## NiAg2Al5 (R3m, No. 160), (11-20) surface plane, d_slab = 7.1 Å
DFT-PBEsol results
remark: doubtful: the cells may differ in a second way, such as a distortion that only some of them made, so their differences needn't come from the stated change
surface formation energy: 1.20 J/m2

## InGaSb2 (Pmc2_1, No. 26), (110) surface plane, d_slab = 3.9 Å
DFT (LDA) results
remark: doubtful: it includes the strain energy of another functional's geometry
surface formation energy: 0.45 J/m2

## AuCu (I4_1/amd, No. 141), (101) surface plane, d_slab = 10.3 Å
DFT (LDA) results
remark: doubtful: it includes the strain energy of another functional's geometry
surface formation energy: 1.84 J/m2

## Rh3Ga (Pmmn, No. 59), (100) surface plane, d_slab = 4.4 Å
r2SCAN+SOC results
remark: doubtful: it includes the strain energy of another functional's geometry
surface formation energy: 1.69 J/m2

## Ba6Sr8Ca (R-3, No. 148), (0001) surface plane, d_slab = 8.5 Å
DFT-PBEsol results
surface formation energy: 0.40 J/m2

## KSnBr3 (Cmcm, No. 63), (100) surface plane, d_slab = 6.4 Å
HISS results
remark: doubtful: it includes the strain energy of another functional's geometry
surface formation energy: 0.18 J/m2

## Ca2Hf3O8 (C2/m, No. 12), (100) surface plane, d_slab = 10.5 Å
MACE-MPA-0 (machine-learned potential) results
surface formation energy: 0.75 J/m2

## Mn2Hg5 (P4/mbm, No. 127), (100) surface plane, d_slab = 4.9 Å
DFT (LDA) results
remark: doubtful: it includes the strain energy of another functional's geometry
surface formation energy: 1.51 J/m2

## Mg2CdZnTe4 (R3m), (11-20) surface, 6.7 Å film
optB88-vdW results
remark: doubtful: it includes the strain energy of another functional's geometry
surface formation energy: 0.44 J/m2

## YRhBi2 (P4/nmm, No. 129), (100) surface plane, d_slab = 4.5 Å
DFT-PBEsol results
surface formation energy: 0.71 J/m2

## In3AlN4 (R-3m, No. 166), (11-20) surface plane, d_slab = 8.0 Å
PBEsol+D3 results
remark: doubtful: it includes the strain energy of another functional's geometry
surface formation energy: 2.13 J/m2

## Ti2RuSi2 (P4/mbm, No. 127), (100) surface plane, d_slab = 9.2 Å
DFT-HSE06 results
remark: doubtful: it includes the strain energy of another functional's geometry
surface formation energy: 2.56 J/m2

## ZrTi6Ge4 (R-3m, No. 166), (0001) surface plane, d_slab = 7.0 Å
DFT-r2SCAN results
surface formation energy: 1.85 J/m2

## Cs2TiClBr5 (I4mm, No. 107), (100) surface plane, d_slab = 11.2 Å
DFT-r2SCAN results
surface formation energy: 0.11 J/m2

## SrMnTeO6 (P312, No. 149), (11-20) surface plane, d_slab = 10.2 Å
BEEF-vdW results
remark: doubtful: it includes the strain energy of another functional's geometry
surface formation energy: 1.14 J/m2

## ZrIrSi (Pnma), (100) surface, 9.8 Å film
DFT-r2SCAN results
surface formation energy: 2.61 J/m2

## V3Rh7 (C2/m, No. 12), (100) surface plane, d_slab = 13.3 Å
r2SCAN+rVV10 results
surface formation energy: 3.03 J/m2

## W5Mo3 (P4/mmm, No. 123), (110) surface plane, d_slab = 4.4 Å
r2SCAN+SOC results
remark: doubtful: it includes the strain energy of another functional's geometry
surface formation energy: 3.20 J/m2

## Li3CeBi2 (P-3m1, No. 164), (10-10) surface plane, d_slab = 12.1 Å
DFT-PBEsol results
surface formation energy: 0.91 J/m2

## Zr2TiGa2 (P4/mbm, No. 127), (100) surface plane, d_slab = 7.0 Å
DFT-r2SCAN results
surface formation energy: 2.16 J/m2

## YInSe3 (P2_1/m, No. 11), (100) surface plane, d_slab = 13.9 Å
DFT (LDA) results
remark: doubtful: it includes the strain energy of another functional's geometry
surface formation energy: 0.25 J/m2

## NdIrP (I41md), (110) surface, 4.3 Å film
PBEsol+SOC results
surface formation energy: 1.31 J/m2

## BaAg3In (I4mm, No. 107), (100) surface plane, d_slab = 5.0 Å
MACE-MPA-0 (machine-learned potential) results
surface formation energy: 0.52 J/m2

## Mn2Rh3Ge (Cmmm, No. 65), (010) surface plane, d_slab = 12.8 Å
PET-OMat-S (machine-learned potential) results
surface formation energy: 1.37 J/m2

## Sc2FeIn (P4/mmm, No. 123), (110) surface plane, d_slab = 6.7 Å
PBEsol+SOC results
remark: doubtful: it includes the strain energy of another functional's geometry
surface formation energy: 1.66 J/m2

## CsAlSe2 (C2/c, No. 15), (100) surface plane, d_slab = 10.6 Å
SevenNet-l3i5 (machine-learned potential) results
surface formation energy: 0.12 J/m2

## V2Sn (I4/mmm, No. 139), (100) surface plane, d_slab = 8.1 Å
DFT-r2SCAN results
surface formation energy: 2.05 J/m2

## KSnH (Ama2, No. 40), (100) surface plane, d_slab = 11.7 Å
DFT-HSE06 results
surface formation energy: 0.43 J/m2

## ZrAg2In (P4mm, No. 99), (110) surface plane, d_slab = 6.8 Å
DFT-HSE06 results
remark: doubtful: it includes the strain energy of another functional's geometry
surface formation energy: 1.12 J/m2

## MgPd5Al4 (P4/mmm), (110) surface, 8.6 Å film
DFT-r2SCAN results
surface formation energy: 1.33 J/m2

## LaZnSi (I4_1md, No. 109), (110) surface plane, d_slab = 7.5 Å
DFT-r2SCAN results
surface formation energy: 1.17 J/m2

## PdAu2Sn6 (C2/m, No. 12), (100) surface plane, d_slab = 10.1 Å
HSE12s results
remark: doubtful: it includes the strain energy of another functional's geometry
surface formation energy: 0.64 J/m2